- orthorhombic TaPtAl (Cmcm, orthorhombic): HSE06 ΔH$_{f}$ -0.78 eV per atom
- tetragonal BiZnAlSe$_{4}$ (P4/nnc, tetragonal): r²SCAN+rVV10 ΔH$_{f}$ -0.65 eV per atom
- monoclinic LiSi$_{3}$As$_{3}$ (C2/m, monoclinic): r²SCAN+rVV10 cell volume per atom 23.5 Å^3/atom
- rhombohedral BiSbTe$_{3}$ (R3m, rhombohedral): HSE06 calculated band gap E$_{g}$ 0.64 eV
- monoclinic Ag$_{2}$PdO$_{3}$ (C2/m, monoclinic): HSE06 calculated smallest direct gap 1.42 eV
- orthorhombic Zn$_{2}$MnS$_{3}$ (Imm2, orthorhombic), temperature: 300: r²SCAN fractional four-phonon contribution to the inverse lifetime of heat-carrying phonons at 300 K from Boltzmann transport theory at the r2SCAN level 21.5 %, phonon MFP at 50% of cumulative κ$_{L}$ at 300 K from the Boltzmann transport equation with r2SCAN 282.8 nm, relative increase in r²SCAN κ$_{lat}$ at T = 300 K on removing phonon-isotope scattering 6.1 %
- monoclinic Bi(IO$_{3}$)(SO$_{4}$) (P2$_{1}$/c, monoclinic): r²SCAN G 32 GPa, tensile modulus 75 GPa
- hexagonal GaV$_{4}$N$_{3}$ (P6$_{3}$/mmc, hexagonal): r²SCAN crystallographic density D$_{x}$ 6.65 g cm⁻³, cohesion energy 5.51 eV per atom, density of states at the Fermi level 0.504 per eV per atom
- trigonal ordered InSb$_{0.125}$P$_{0.875}$ (P3m1, trigonal), (02$\bar{2}$3) slab: r²SCAN+rVV10 surface energy 0.83 J m-2
- (111) Cs3AlBi2 surface (#14): r²SCAN+rVV10 surface energy 0.27 J m-2
- orthorhombic TiGeO$_{4}$ (Cmmm, orthorhombic), temperature: 300, grain: 20: Boltzmann equation in PET-MAD, on a structure that the potential relaxed and DFT didn't average phonon thermal conductivity at 300 K from Boltzmann transport with an ML potential 17.86 W/mK, largest eigenvalue of the κ$_{l}$ tensor at 300 K (MLIP + BTE) 25.27 W/mK, lattice contribution to the thermal conductivity at 300 K, minimized over direction (Boltzmann equation, ML interatomic potential) 12.80 W/mK, ratio of maximum to minimum directional lattice thermal conductivity at 300 K from the Boltzmann transport equation with a machine learning interatomic potential 1.97, average isotopically pure lattice thermal conductivity at 300 K (BTE, machine-learning potential) 18.15 W/mK, phonon ⟨Γ/ω⟩ at 300 K (MLIP, BTE) 2.46 %
- orthorhombic ordered Hf$_{0.5}$Zr$_{0.5}$Au$_{3}$ (Pmm2, orthorhombic): revTPSS ΔH$_{f}$ -0.51 eV per atom
- monoclinic Cu$_{3}$In$_{2}$AlO$_{6}$ (C2/m, monoclinic): r²SCAN calculated band gap E$_{g}$ 1.08 eV
- rhombohedral CaIrAl$_{4}$As$_{2}$ (R$\bar{3}$m, rhombohedral): r²SCAN ΔH$_{f}$ -0.88 eV per atom
- HfTeSe (P2/m), temperature: 300, bands: hse06, doping: 20: Boltzmann transport with scattering in proportion to the density of states (r²SCAN's bands fitted to HSE06's, with spin-orbit coupling) thermopower at 300 K for electron doping of 10²⁰ cm⁻³ in the DOS scattering model -12 μV/K, Seebeck coefficient at 300 K and a hole concentration of 10²⁰ cm⁻³ (scattering rate proportional to the DOS) 38 μV/K
- CsSbAs (Fmmm): r²SCAN+rVV10 cell volume per atom 45.4 Å^3/atom
- orthorhombic Rb$_{2}$PtAs$_{2}$ (Cmcm, orthorhombic): r²SCAN+rVV10 ΔH$_{f}$ -0.41 eV per atom
- CoGe (P-62m): PBEsol ΔH$_{f}$ -0.30 eV per atom
- cubic Ir$_{2}$P (Fm$\bar{3}$m, cubic), (100) slab: r²SCAN work function φ 5.12 eV
- hexagonal BSF (P6$_{3}$mc, hexagonal): r²SCAN+rVV10 ΔH$_{f}$ -1.61 eV per atom
- tetragonal MgGa$_{2}$SnAs$_{4}$ (I$\bar{4}$, tetragonal): an optimally tuned hybrid (PBE-based) tuned short-range Fock exchange fraction α 25.9 %, spatial spread of the Wannier orbital on which the hybrid functional is tuned 3.58 Å²
- rhombohedral LiAg$_{3}$Sc$_{4}$S$_{8}$ (R$\bar{3}$m, rhombohedral): r²SCAN crystallographic density D$_{x}$ 4.17 g cm⁻³, ΔE vs. competing phases 28 meV/atom, cohesion energy 4.67 eV per atom
- CuAu-I ordered InGaAs2 (P-4m2): r²SCAN G 36 GPa, tensile modulus 91 GPa
- Rb3MgTiBr9 (P6322): r²SCAN with independent particles and HSE06's gap, at long wavelengths zero-frequency birefringence at the independent-particle level 0.001, long-wavelength refractive index (IPA) 1.90